Simulation summary

LaPd2Pb(001) surface in Pmma; r2SCAN+rVV10; surface energy 0.68 J/m²
Nb3B2 in P4/mbm; DFT (PBE); density 7.82 g/cm³; energy above competing phases -20 meV/atom; cohesive energy 7.35 eV/atom; states at Fermi level 0.29 per eV per atom; vs measured: density 8 g/cm³ (X-ray)
BiBO3 in P21/c; DD-RSH-CAM with spin-orbit coupling; theoretical excess of the least direct gap over the band gap by DD-RSH-CAM 0.04 eV
InP-on-Ga3InAs4 stack (Ga3InAs4 strain +0.25%, cation-first sequence); DFT (PBEsol); size of the barrier's strain 1.65 %
TlCdI3 (thallium cadmium triiodide) in Pnma; r2SCAN+rVV10; volume 36.0 Å³ per atom
Ac2BiAs in P4/mmm; r2SCAN meta-GGA; magnetic moment 0.00 μB per atom
LaMgPd2(111) surface in Fm-3m; r2SCAN meta-GGA; surface energy 0.87 J/m²
ThRh2 in P63/mmc, (10-12) surface; DFT (PBE); work function 3.47 eV
Th2Ru2Al in C2/c; BEEF-vdW; magnetic moment 0.00 μB per atom
Au/H/1-layer Si/GaAs(110); our DFT code (r2SCAN); electron barrier 0.871 eV
Si: silicon with 1 F, 3 Si and 1 H added, in charge state +2, structure b0f076; our DFT code (PBEsol); energy from the start 0.42 eV
ScW4N6 in P-31m; r2SCAN meta-GGA; shear modulus 195 GPa; Young's modulus 483 GPa
arsenic-doped ZnTe containing 5 mol% MgTe, with a dopant concentration of 10^18 cm⁻³, after growth in 10^−1 bar of hydrogen at 500 °C and anion share 0 followed by annealing at 450 °C; VASP (PBEsol); log10 of the holes per cm³ 17.84; supersaturation -0.531 eV
PdRhTe2 in P-3m1; r2SCAN meta-GGA; density 9.20 g/cm³; energy above competing phases 52 meV/atom; cohesive energy 3.88 eV/atom; states at Fermi level 0.54 per eV per atom
TaCrSi in Pnma, (001) surface; r2SCAN meta-GGA; surface energy 2.92 J/m²
Nd4Ni2PbSb3 in Pmm2; r2SCAN meta-GGA; formation energy -0.99 eV per atom